Computed values

Crystal & System & Theory & Remark & Change in the interfacial barrier E$_C$ − E$_F$ on ferroelectric switching (P away from minus toward the electrode) [eV] \\
\hline
a shorted capacitor of wurtzite Zn0.67Mg0.33O (0001) between Ti-ended TiB2(0001) electrodes & 8 cation planes thick, ordered alloy with zigzag chains of the rarer cation, AlB2-type TiB2 strained to fit the film, single domain & RPBE on r2SCAN+rVV10 geometries & the same calculation in r2SCAN+rVV10 missed its lab check; the electrode is strained by up to 7.3%; an interface reacted; carriers spilled into the film in r2SCAN+rVV10, so barriers and fields reflect a pinned band edge, not the interface; includes any change in the interface's bonding & -1.51 \\